Calculated properties

Crystal & Symmetry & Functional & Result \\
\hline
Y$_2$FeRuO$_7$ & Imma, #74 & r2SCAN+U & stiffness coefficient c$_{11}$ 314 GPa; stiffness coefficient c$_{12}$ 125 GPa; stiffness coefficient c$_{13}$ 125 GPa; stiffness coefficient c$_{22}$ 326 GPa; stiffness coefficient c$_{23}$ 119 GPa; stiffness coefficient c$_{33}$ 331 GPa \\
Fe$_3$(O$_2$)$_4$(PO$_4$)$_2$ & P-1, #2 & r2SCAN+U+rVV10 & formation energy -1.26 eV per atom \\
Tl4SF2 & Cmcm & r2SCAN+rVV10 & electric field gradient V$_{zz}$ at S 0.42 ×10²¹ V/m²; sulfur electric field gradient (EFG) asymmetry parameter 0.55; magnitude of C$_Q$(S) 0.706 MHz; highest-frequency S NQR line 0.370 MHz; electric field gradient V$_{zz}$ at F 1.92 ×10²¹ V/m²; fluorine electric field gradient (EFG) asymmetry parameter 0.26 \\
NaLuCu2P2 & P-3m1 & DFT (r2SCAN) & average Na Bader charge 0.84 e; average Lu Bader charge 1.79 e; average Cu Bader charge -0.04 e; average P Bader charge -1.27 e \\
Sc$_4$Co$_3$Ga$_{16}$ & P4/mmm, #123 & DFT (r2SCAN) & electron occupation of the 3d subshell per scandium atom 2.0; centroid of the occupied Sc 3d PDOS (E$_F$ = 0) -2.33 eV; electron occupation of the 3d subshell per cobalt atom 8.0; centroid of the occupied Co 3d PDOS (E$_F$ = 0) -1.81 eV; electron occupation of the 4s subshell per gallium atom 1.1; centroid of the occupied Ga 4s PDOS (E$_F$ = 0) -6.74 eV \\
C$_6$H$_5$K$_2$NaO$_7$ & P-1, #2 & r2SCAN+rVV10 shifted to the HSE06 gap & refractive index n (λ → ∞) 1.58; high-frequency dielectric constant 2.50; real part of the complex refractive index at 589 nm 1.59; long-wavelength refractive-index anisotropy 0.134; birefringence (λ = 589 nm) 0.142; reciprocal dispersive power 62 \\
Na$_2$MnGeF$_6$ & R3, #146 & r2SCAN+U & width of the fully spin-polarized energy window below the VBM 0.92 eV; absolute difference between majority- and minority-spin CBM energies 0.29 eV \\
AlPNCl5 & P-1 & r2SCAN+rVV10 shifted to the HSE06 gap & n(589 nm) at 53° from the a axis 1.66; RI at 589 nm (vibration direction 18° from b) 1.69; n(589 nm) at 44° from the a axis 1.71 \\
HfCoIrIn & F-43m, #216 & DFT (r2SCAN) & mean atomic volume 16.3 Å³ per atom \\
Zn2SnS4 & I-42m & DFT (r2SCAN) & K/μ 1.70; longitudinal wave speed c$_L$ 4.34 km s⁻¹; transverse acoustic velocity 2.49 km s⁻¹; average sound velocity 2.77 km s⁻¹; θ$_D$ 292 K; κ$_L$,min 0.65 W/(m K) \\
BaMgZnAl$_2$ & Imm2, #44 & DFT (r2SCAN) & modulus of elasticity in shear 34.4 GPa; Young's modulus E 82.7 GPa; Poisson's ratio 0.20; crystallographic density D$_x$ 3.80 g cm⁻³; bulk modulus B 46.3 GPa; universal anisotropy index A^U 0.28 \\
Al$_2$GeBr$_8$ & C2/m, #12 & hybrid DFT (HSE06) & calculated lowest direct bandgap 4.40 eV; calculated fundamental gap including spin–orbit effects 4.19 eV \\
Ba3Mg2Ag4 & C2/m & DFT (r2SCAN) & mean atomic volume 30.8 Å³ per atom \\
Cs$_3$RbMn$_2$Cl$_9$ & P-3m1, #164 & r2SCAN+U+rVV10 & Mn magnetic moment 4.18 μ_B \\
Ba$_5$Re$_3$O$_{15}$F & P6$_3$cm, #185 & DFT (r2SCAN) & energy separation between the two highest valence bands 0.00 eV \\
Hf$_3$Co$_2$Rh & P4/mmm, #123 & DFT (r2SCAN) & net magnetic moment μ 0.42 μ_B/atom \\